orthorhombic yttrium orthoaluminate, +3% biaxial strain in the (100) plane / r2SCAN / electron band mass: 1.70 mₑ